Task: estimate the r²SCAN result for H_O (one H on an O site) in amorphous In-Mg-Zn oxide with In:Mg:Zn = 3:1:2 (-1 charge state, H–Zn and H–Mg bond lengths 1.62 and 2.10 Å, shortest H···O distance 2.53 Å) (remark: a learned potential made the glass; this method's wavenumbers just missed their lab check).
Answer: highest H vibrational frequency in the harmonic approximation 1599 cm⁻¹ and net Bader charge of H -0.53 e

Task: estimate the HSE06 result for V_S–Se_S vacancy–substitution complex, coplanar, in isolated monolayer 2H-MoS2 (remark: such values missed their lab check).
Answer: ε(0/+1) − Ev -0.17 eV, Ec − ε(0/+1) 2.39 eV, vacuum-aligned ε(+1/0) -6.54 eV, ε(-1/0) − Ev 1.74 eV, Ec − ε(-1/0) 0.49 eV and vacuum-aligned ε(0/-1) -4.64 eV

Task: estimate the r²SCAN result for an O vacancy with Mg in place of Hf beside it near the interface of amorphous HfO2 on amorphous SiO2 (distance from interface 1 into the amorphous HfO2: 0.3 Å) (remark: one site in one model; a metastable level in HSE06; the same calculation in HSE06 missed its lab check).
Answer: (-1/-2) charge transition level above the VBM of amorphous HfO2 2.87 eV

Task: estimate the RPBE//rev-vdW-DF2 result for ScCp2Cl adsorbed on Al/Sc-terminated Al3Sc(111) precovered with 15.3 Al per nm² (in-plane cell area 2.03 nm²) (remark: the same calculation in rev-vdW-DF2 missed its lab check on clean surfaces; the surface itself rearranges; the layer rearranges into a higher form than its reference, and a lower one may exist; it binds differently on the clean surface).
Answer: adsorption energy difference from the bare surface (positive if weaker) -0.33 eV

Q: What does RPBE give for a single Ta adatom at a close-packed step of fcc Co(100) (remark: the same calculation in r2SCAN+rVV10 missed its lab check on metal adatoms; the adatom is metastable, as it's lower once it enters or rearranges the surface)?
A: The E_ads at the step foot (vs. free atom, negative = bound) is -6.743 eV.

Q: What does ωB97M-V/SMD//B3LYP-D4 give for the acid attack by aqueous H3O⁺ on SiH3-OH that hydrolyzes its Si-O bond (with 3 extra explicit water molecules and 1 M etchant, via an associative route) (remark: this method missed its lab check; the change with temperature is unreliable; probably too high, as the hydronium must stay beside the bond)?
A: The Δ‡G at 80 °C (greatest increase from the reactants or any preceding local minimum) is 54.7 kJ mol⁻¹, the log10(k_Eyring/s⁻¹) per bond at 80 °C with 1 mol/L etchant is 4.8, the Δ‡G at 160 °C (greatest increase from the reactants or any preceding local minimum) is 66.4 kJ mol⁻¹ and the log10(k_Eyring/s⁻¹) per bond at 160 °C with 1 mol/L etchant is 4.9.

Task: estimate the PBEsol on HSE06 geometries result for the vacancy-germanium pair (V_Al–Ge_Al) in AlN (charge 0, spin 1, about C1 symmetry, nucleus: Al with 4 N at 1.87 to 1.89 Å, 1.87 Å from the atom with the most spin, the higher in isotropic coupling's size of 2 such) (remark: the isotropic part lacks core polarization).
Answer: ²⁷Al Fermi contact coupling A_iso -11.8 MHz and b(²⁷Al) = (A∥ − A_iso)/2 0.44 MHz

Task: estimate the G0W0@ωB97X-D3(BJ)//ωB97X-D3(BJ) result for gaseous [AlH3]2 (name: aluminium trihydride dimer).
Answer: binding energy of the occupied level numbered 1 from the HOMO, degenerate sets counted once 11.5 eV

Q: What does HSE06 give for an added F atom (bonded to 3 In at 2.20 to 2.27 Å; 6.8 Å into the amorphous In3GaZn2O8 from the other interface) at an O vacancy with added 2 F (charge 0; 6.6 Å into the amorphous In3GaZn2O8 from the interface) in a stack of amorphous Al2O3 film on amorphous In3GaZn2O8 (remark: one small model of the interface; includes a wider rearrangement of the stack)?
A: The q_IAO(F) in the ground state is -0.50 e.

Q: What does RPBE give for Ga at the coincidence heterointerface of Cu(111) on Si-terminated 3C-SiC(111) (areal solute density 1/0.72 nm⁻², commensurate 13:9 surface cells, θ = 13.9°, ε(SiC) = -1.4%, -1.4%) (remark: the same calculation in r2SCAN missed its lab check; an idealized interface, with no sites tried inside the SiC; the conductor would break within itself first; includes a transfer of charge that parted faces wouldn't have)?
A: The Rice-Wang strengthening energy per solute atom (positive = strengthening, negative = embrittling), solute remaining on the SiC surface is -1.21 eV.

Q: What does PBEsol at r2SCAN's lattice give for the vacancy-silicon pair (V_O–Si_La) in hexagonal La2O3 (charge +2, at a 6-fold site of O, C1 but nearly Cs symmetry, local vibrational mode: the highest of 4) (remark: its lab check passed, but had no case like this)?
A: The vibrational frequency in the harmonic approximation is 832 cm⁻¹.

Q: What does r2SCAN+rVV10 give for wurtzite AlN with Zr on 6.25% of the cation sites and compensating vacancies on 2.08% of the cation sites ((0001) film at +3% biaxial strain, one quasi-random Al44Zr3N48 cell, uniform polarization reversal through the layered hexagonal structure) (remark: this method missed its lab check; real films switch at far lower fields)?
A: The intrinsic coercive field from max. dE/dP along the path, forward switching is 17.1 MV/cm and the backward intrinsic coercive field (maximum-slope estimate from the switching path) is 17.1 MV/cm.

Q: What does r2SCAN molecular dynamics give for a recoiling N atom in BN (hexagonal BN structure, bonded to 3 B, 192-atom cell at 0 K, at r2SCAN+rVV10's lattice, kicked along [0.16 -1 0.84 0.47], 60° from pointing at a bonded neighbour, on a line that passes 1.0 Å from the N atom 4.2 Å ahead) (remark: not checked against measurements; from the kinematics of one head-on collision with a free atom)?
A: The minimum incident H ion energy to transfer the threshold displacement energy (any surviving defect) is 94.6 eV, the minimum incident He ion energy to transfer the threshold displacement energy (any surviving defect) is 34.3 eV, the minimum incident B ion energy to transfer the threshold displacement energy (any surviving defect) is 24.1 eV, the minimum incident F ion energy to transfer the threshold displacement energy (any surviving defect) is 24.3 eV, the minimum incident Ar ion energy to transfer the threshold displacement energy (any surviving defect) is 30.8 eV and the minimum incident As ion energy to transfer the threshold displacement energy (any surviving defect) is 44.6 eV.

Q: What does r²SCAN give for R-3c α-Ga2O3 with 1.56% Nb_Ga (Nb concentration 6.5×10²⁰ cm⁻³) (neutral dopants arranged periodically, fixed undoped r2SCAN cell, without spin-orbit interaction) (remark: not checked against measurements; one dopant per cell can't show mixed charge states; dopant states pin the Fermi level, so the carrier count is an estimate)?
A: The number of free electrons donated by each dopant atom is 0.23.

Task: estimate the r2SCAN+rVV10 result for a surface Pd atom (bonded to 9 Pd, and to O of the adsorbate; 0.1 Å above the adsorbate-free surface's top heavy atom; one of 3 alike) beside adsorbed atomic O on uncovered (111) face of palladium (at a coverage of 0.95/nm²).
Answer: smallest bond length d(Pd–Pd) 2.71 Å, maximum Pd–Pd bond length 2.88 Å and Pd–O(ads) bond length 1.98 Å

Q: What does HSE06 on r2SCAN geometries give for an O atom (bonded to 1 In and 2 Ga; 2.71 Å from the defect) at an O vacancy (charge +2; the missing O was bonded to 1 In, 2 Ga and 1 Zn; nearest metals In at 2.0 Å, Ga at 2.0 Å, Zn at 2.2 Å, Ga at 2.4 Å and Ga at 3.4 Å) in amorphous In-Ga-Zn-O (In:Ga:Zn = 2:3:1) (remark: such values missed their lab check; a learned potential made the glass; includes a lasting rearrangement of the glass)?
A: The electric quadrupole coupling constant C_Q of the O-17 nucleus is 5.08 MHz.

Q: What does r²SCAN give for calcium- and titanium-codoped wurtzite Al0.67Sc0.33N, with 8.33% and 8.33% of cation sites occupied, respectively (σ = 0, monodomain, single SQS configuration, Al24Sc16Ti4Ca4N48) (remark: the same calculation in r2SCAN+rVV10 missed its lab check; uncertain, as one strain is very soft; functionals disagree widely)?
A: The piezoelectric coefficient d33 is 36.1 pm/V.

Q: What does HSE06 on r2SCAN+rVV10 geometries give for polar orthorhombic (Pca21) HfO2 with Lu on 6.25% of the cation sites and compensating vacancies on 1.56% of the O sites (clamped to the polar phase's (001) plane at -2% biaxial strain, in its own lowest orientation, one quasi-random Hf30Lu2O63 cell) (remark: not checked against measurements)?
A: The energy difference from the polar Pca2_1 film, E − E_film(Pca2_1) is -35.1 meV per formula unit.

Task: estimate the RPBE on rescaled rev-vdW-DF2 geometries result for H in a subsurface interstitial site below the mixed Si–Ti terminated (131) face of C54-phase TiSi2 (axes a < b < c, the most weakly bound atom of an adsorbed layer of 9.5 H atoms/nm² (7 per cell), with the others left on the surface, most stable site 2.15 to 4.3 Å deep) (remark: the same calculation in rev-vdW-DF2 missed its lab check on pure metals).
Answer: E_rel with respect to H_ads 0.73 eV

Task: estimate the HSE06 result for a near-interface H_i at the GaN(0001)/pseudomorphic Al0.5Ga0.5N interface (0.1 Å into the Al0.5Ga0.5N from interface 2, the N face, (000-1), of GaN against Al0.5Ga0.5N, bonded to 1 Ga + 1 N at charge +1, bonded to 2 Al + 1 Ga at charge -1) (remark: one site in one model; this method missed its lab check).
Answer: one third of the trace of the 1H hyperfine tensor A, atom with the most spin, charge state 0 1179.8 MHz

Task: estimate the HSE06 ΔSCF on r2SCAN+rVV10 geometries result for a C atom (bonded to 3 H and N; one of 6 alike) of intact adsorbed ZrCp(NMe2)3 on ZrO2(-111) (monoclinic, hydroxylated, bridging OH at 4.5 nm⁻²) (at a coverage of 0.75/nm²) (remark: its lab check passed, but had no case like this; partly dissociated, with a bond stretched by over 18%; a bond of the surface opens).
Answer: binding energy Eb of the carbon 1s level with respect to the vacuum level of the surface without adsorbates (calibrated to one measured line) 289.70 eV

Task: estimate the PBE0-D3(BJ)//ωB97X-D3(BJ) result for the post-reactive complex for SiHI2CH3 + Al(CH3)3 → SiI2(CH3)2 + AlH(CH3)2 (ligand exchange, gas phase) (multiplicity: singlet) (remark: not checked against measurements).
Answer: ΔH_298 with respect to the isolated reactants -53.9 kJ mol⁻¹

Task: estimate the rev-vdW-DF2 result for the reaction SiH3Cl* → SiH2Cl* + H* on Si-terminated PtSi(011) (axes b < a < c) precovered with 3.8 CH2CHCH2 per nm² (in-plane cell area 1.58 nm²) (remark: this method missed its lab check on clean surfaces' barriers; it binds differently on the clean surface).
Answer: ETS(covered) − ETS(clean), both relative to the gas phase 0.44 eV

Q: What does PBEsol on HSE06 geometries give for the vacancy-aluminum pair (V_C–Al_Si) in 3C-CSi (F-43m) (3C polytype, charge 0, spin 1/2, about Cs symmetry, nucleus: C with 4 Si at 1.88 to 1.90 Å, 1.9 Å from the atom with the most spin) (remark: another electronic state than HSE06's)?
A: The ¹³C isotropic hyperfine parameter a_iso is 24.2 MHz, the ¹³C anisotropic hyperfine parameter b (A∥ = a + 2b) is 0.20 MHz and the net unpaired spin inside the atomic Voronoi polyhedron is 0.007 electrons.